a crystalline Hf3NbN4/a-HfO2 stack, with 4.5 O/nm² at the interface was studied in r²SCAN (remark: a learned potential made the glass; this method failed its lab check), where its eWF equals 4.227 eV. Fm-3m Yb(110) on Fd-3m La2Hf2O7(110) was studied in r2SCAN+rVV10, where its shortest interfacial contact distance equals 2.16 Å and its interface dipole barrier equals 0.76 eV. Within r2SCAN+rVV10, Mg(0001) bonded to 4H-type SiC(11−20) is found to have an interface spacing of 1.91 Å. Within r2SCAN+rVV10, L12 VIr3(100)/pyrite-type PdAs2(100) is found to have a work of separation of 3.64 J/m², a shortest interfacial contact distance of 2.40 Å and a CPD of 0.15 eV. a-Ti0.6La0.4O1.8/4H-SiC was studied in r2SCAN with hybrid band edges (remark: a learned potential made the glass), where its valence-edge offset (barrier for holes) equals 2.109 eV. Within r2SCAN+rVV10, tetragonal YB4(100)/emplectite BiCuS2(100) (remark: this method failed a lab check: work of separation) is found to have a work of separation of 2.26 J/m². Within r2SCAN+rVV10, cubic AlP(110)/perovskite GdGaO3(001) is found to have a work of separation of 2.13 J/m², a shortest interfacial contact distance of 1.84 Å and an interface dipole barrier of 1.16 eV. P4bm Ba2TiSi2O8(110) on R-3m CaCN2(11-20) was studied in r2SCAN+rVV10 with HSE06 band edges, where its band offset VBM(Ba2TiSi2O8) − VBM(CaCN2) equals -2.60 eV and its band offset CBM(Ba2TiSi2O8) − CBM(CaCN2) equals -1.59 eV. Within r²SCAN, a crystalline Ti3Nb/a-Al2O3 stack (remark: a learned potential made the glass) is found to have a separated-electrode WF of 4.048 eV and an unrelaxed interfacial separation energy per unit area of 4.363 J/m². Within r2SCAN+rVV10, Pnma SrRuO3(100) on Cmce P(010) is found to have a shortest interfacial contact distance of 1.73 Å and an interface dipole barrier of -1.24 eV. Within r²SCAN, the interface between La5Si3 and diamond(001) is found to have an interface energy of 3.45 J/m². Within r2SCAN+rVV10, monoclinic Hf2Te(100)/tetragonal Pr2O2Te(103) (remark: this method failed a lab check: work of separation) is found to have a work of separation of 1.30 J/m².